DFT results

At the r2SCAN+rVV10 on a learned potential's paths level, Seᵢ migration in orthorhombic Mg₂CdTeSe₂ (Cmc2₁) (path: the easiest that leads in all three directions) shows a migration barrier in all three directions of 0.51 eV.

According to DD-RSH-CAM, a vacancy on the Se sublattice in orthorhombic antimony selenide (Pnma) (4c site (0.21, 0.25, 0.31)) (remark: further charges may be stable) has a transition level above valence band (+2/0) of 1.00 eV and a transition level below conduction band (+2/0) of 0.39 eV.

At the r2SCAN+rVV10 level, the (10-3) surface of NaInI4 (P21/c) (ending in Na0.5I (out of NaInI4) over Na0.5InI3 (out of NaInI4) and NaInI4) shows a surface energy of 0.16 J/m2.

According to DFT-r2SCAN, the (110) surface of Ag2InBS4 (I-4) (ending in AgBS2 over S, from the bulk band edges) has an electron affinity of 4.52 eV.

At the DD-RSH-CAM level, Si substituting for Ga in tetragonal Ag₂GaAlTe₄ (I4̄) (remark: further charges may be stable) shows a transition level above valence band (+1/-1) of 1.45 eV and a transition level below conduction band (+1/-1) of 0.52 eV.

According to DFT-r2SCAN, tetragonal Mg₂Au₃Zn (1 0 0) (P4/mmm) (terminated by a half-occupied layer of Mg₂Zn, with 3 Au beneath) has a work function of 3.59 eV.

According to DD-RSH-CAM, O vacancy in CaBi2HfO6 (R3) (site 9b at 0.03 0.75 0.61) (remark: further charges may be stable) has a transition level above valence band (+2/0) of 3.10 eV and a transition level below conduction band (+2/0) of 1.86 eV.

At the DFT-HSE06 level, the (0 1 0) face of monoclinic zinc arsenate (Zn₃(AsO₄)₂) (P2₁/c) (terminated by a half-occupied layer of Zn, with O beneath, from the bulk band edges) shows an electron affinity of 3.93 eV.

According to r2SCAN+rVV10, rhombohedral MgAl₂Se₄ (0001) (R3̄m) (Se-terminated, with Al beneath) has a surface energy of 0.12 J/m2.

At the r2SCAN+rVV10 with HSE06 band edges level, V on Sn's site in Ag2SnTe2Se (Cmc21) (in the growth that favours it most) shows a formation energy with Fermi level in mid gap of 0.91 eV.

According to r2SCAN with HSE06 band edges, Si substituting for As in orthorhombic FeAs₄ (C222₁) (8c site (0.22, 0.48, 0.7)) has a transition level above valence band (0/-1) of 0.02 eV and a transition level below conduction band (0/-1) of 1.48 eV.

At the r2SCAN with HSE06 band edges level, Ga substituting for Sn in half-Heusler zirconium nickel tin (F4̄3m) shows a transition level above valence band (0/-1) of 0.03 eV and a transition level below conduction band (0/-1) of 0.55 eV.

At the DFT-r2SCAN level, the (0001) surface of Ta4AlC3 (P63/mmc) (ending in Ta over C) shows a work function of 5.20 eV.

According to r2SCAN with HSE06 band edges, a vacancy on the Zn sublattice in monoclinic Mg₃ZnO₄ (Cm) has an emission width at 300 K (electron capture at charge -1) of 0.59 eV.

According to DFT-HSE06, the (001) surface of BaAg4Te3 (P4/mmm) (ending in half a plane of Ba over Te, from the bulk band edges) has an ionization energy of 2.09 eV.

According to DFT-r2SCAN, a neutral vacancy on the F sublattice in anti-CdI2-type silver subfluoride (in the fluorine-rich limit) has a unrelaxed formation energy of 3.31 eV and a change of net moment of 0.0 μB.

According to DFT-r2SCAN, a substitutionally disordered alloy of AlₓZr₁₋ₓB₂ (x = 0.75) (P6/mmm) has a formation energy of -0.23 eV/atom.

At the r2SCAN+rVV10 with HSE06 band edges level, Cl substituting for S in orpiment (arsenic trisulfide) (P2₁/c) (crystallographic site 4e at (0.06, 0.71, 0.12), synthesis conditions most favoring the defect) shows a formation energy with Fermi level at valence band top (charge +1) of -0.39 eV, a formation energy with Fermi level at valence band top (charge 0) of 1.05 eV and a formation energy with Fermi level at valence band top (charge -1) of 3.21 eV.

According to DFT-r2SCAN, a random alloy of Pt0.5Pd1.5Al3 (P-3m1) has a formation energy of -0.87 eV/atom.

At the r2SCAN with HSE06 band edges level, Li on Ag's site in AgPO3 (P21/c) (in the growth that favours it most) shows a formation energy with Fermi level in mid gap of 0.52 eV.

At the r2SCAN+U level, double perovskite barium nickel tungstate (1 1 0) (terminated by 2 O, with Ba₂NiWO₂ beneath) shows a filled surface states above valence top of 0.56 eV, an empty surface states below conduction bottom of 0.73 eV and a tensile surface stress averaged over directions of 0.3 N/m.

At the r2SCAN with HSE06 band edges level, a vacancy on the Si sublattice in delta′-strontium metasilicate (P2₁/c) (crystallographic site 4e at (0.16, 0.09, 0.41), synthesis conditions most favoring the defect) shows a formation energy with Fermi level at valence band top (charge -4) of 18.11 eV.

According to DFT-HSE06, N substituting for O in tetragonal calcium tungstate has a transition level above valence band (+3/+2) of 0.93 eV, a transition level below conduction band (+3/+2) of 4.76 eV, a transition level above valence band (+2/+1) of 1.58 eV, a transition level below conduction band (+2/+1) of 4.10 eV, a transition level above valence band (+1/0) of 2.04 eV and a transition level below conduction band (+1/0) of 3.65 eV.

According to DFT-r2SCAN, the (112) surface of CaPdF4 (I4/mcm) (ending in F over 2 F) has an outer atoms move out from slab middle (F) of -0.03 Å.

At the r2SCAN with HSE06 band edges level, Tb on Sr's site in Sr3SbBO3 (P63/mmc) (site 2b at 0 0 0.25) (remark: further charges may be stable) shows an emission width at 300 K (hole capture at charge 0) of 0.38 eV.

According to DFT-r2SCAN, a neutral vacancy on the La sublattice in hexagonal La₃CuSnS₇ (P6₃) (in the lanthanum-rich limit) has a unrelaxed formation energy of 10.05 eV.

At the r2SCAN with HSE06 band edges level, orthorhombic cesium hydroxide (CsOH) (Pnma) (remark: only lower bounds) shows a p type limit above valence band of 1.55 eV and a n type limit below conduction band of 0.76 eV.

At the DFT-HSE06 level, In substituting for Ga neighboring a H interstitial defect in β-gallium oxide (C2/m) shows a binding energy (positive if they attract) (Fermi level at the host's own trapped hole's level) of 0.04 eV, a binding energy (positive if they attract) (Fermi level at mid-gap) of 0.04 eV, a binding energy (positive if they attract) (Fermi level at the conduction band's bottom) of 0.04 eV and a binding energy (positive if they attract) (between neutral defects) of 0.04 eV.

At the r2SCAN with HSE06 band edges level, Sn substituting for Bi in tetragonal Hf₂RuPdBi₂ (I4̄2d) (in the growth regime where the defect forms most readily) shows a formation energy with Fermi level in mid gap of 0.37 eV.

At the DFT-r2SCAN level, a neutral Rh vacancy in CaRhIn (Pnma) (Rh-rich) shows a formation energy of 0.95 eV.

At the PBE0 level, Sn substituting for Hf neighboring a Cu interstitial defect in monoclinic hafnium oxide (P2₁/c) (remark: some electrons of Sn_Hf–Cu_i(-3) may be the host's own; the host may rearrange around Sn_Hf–Cu_i(-3)) shows a transition level above valence band (-1/-3) of 5.61 eV.

According to DFT-r2SCAN, a neutral vacancy on the W sublattice in hexagonal WAl₅ (P6₃22) (in the tungsten-rich limit) has a unrelaxed formation energy of 3.15 eV and a change of net moment of 0.0 μB.